DFT results

| formula | space group | theory | cell volume per atom [Å^3/atom] |
|---|---|---|---|
| CoPt₇ | Fm-3m | PET-OMat-S (machine-learned potential) | 15.2 |
| RhCo3 | P63/mmc | PBEsol | 11.3 |
| TiMoPd | P4/nmm | r²SCAN+SOC | 15.5 |
| Hf₃PtSe₈ | C2/m | r²SCAN+D3(BJ)-ATM | 24.8 |